Calculated properties

When the surface formed by adsorbing HF on bare rutile GeO<sub>2</sub>(110) at an areal density of 8.4 nm⁻² (1.07 nm² cell) is calculated with r2SCAN+rVV10 (remark: from a provisional projection; sensitive to the slab's thickness), the ICOHP(F-Ge), mean for added F bonded to 1 Ge is -6.38 eV and the mean BO(F–Ge) by ICOBI, added F bonded to 1 Ge is 0.52.